{"formula": "Cs2Tl2NiPdSe4", "sg": "#25", "xc": "PBEsol", "volume [Å³ per atom]": 28.4}
{"formula": "Mg4SSe2Te", "sg": "#121", "xc": "PET-MAD-S 1.6 (machine-learned potential)", "volume [Å³ per atom]": 27.0}
{"formula": "Fe6CoPt2Ni", "sg": "#99", "xc": "PBEsol", "volume [Å³ per atom]": 12.0}
{"formula": "Au2SnSb2", "sg": "R-3m", "case": "-3% biaxial strain in the (0001) plane", "xc": "MACE-MPA-0 (machine-learned potential)", "volume [Å³ per atom]": 24.7}